## C on Si's site near the interface of nitrided SiO2 on 4H-SiC(11-20), 2.3 Å into the 4H-SiC from interface 2, at a site bonded to 3 C + 1 N
HISS results
remark: one site in one model; shallow levels aren't counted
lowest-formation-energy charge state with the Fermi level at the valence band edge of 4H-SiC: 0.00 e
q(E$_F$ = E$_C$), 4H-SiC: -1 e

## missing O atom near the interface of Al$_2$O$_3$ with 4H-SiC(0001), interface 2, 4H-SiC (000$\bar{1}$) (C face)/amorphous Al$_2$O$_3$, d = 4.3 Å into the Al$_2$O$_3$, site bonded to 3 Al atoms
r2SCAN results
remark: one site in one model; shallow levels aren't counted; a lower structure may be missing
lowest-formation-energy charge state with the Fermi level at the valence band edge of 4H-SiC: 2 e
q(E$_F$ = E$_C$), 4H-SiC: 0.00 e